Calculated properties

Within r²SCAN, CdHf3N (Cmcm, orthorhombic) is found to have a B_0 of 149 GPa.